MgCdSn2As4 in I-4 by r2SCAN+rVV10 → mean Bader basin volume (Mg) 7.2 Å³, mean Bader basin volume (Cd) 23.4 Å³, mean Bader basin volume (Sn) 24.9 Å³, mean Bader basin volume (As) 35.1 Å³
Y2CuAl7 in P4mm by DFT (r2SCAN) → mean Bader basin volume (Y) 17.0 Å³, mean Bader basin volume (Cu) 26.8 Å³, mean Bader basin volume (Al) 17.8 Å³
Sr2Mn3Sb2O2 in I4/mmm by DFT (r2SCAN) → mean Bader basin volume (Sr) 17.7 Å³, mean Bader basin volume (Mn) 14.1 Å³, mean Bader basin volume (Sb) 36.3 Å³, mean Bader basin volume (O) 14.5 Å³
La3Zn22 in I4_1/amd by DFT (r2SCAN) → mean Bader basin volume (La) 22.4 Å³, mean Bader basin volume (Zn) 15.9 Å³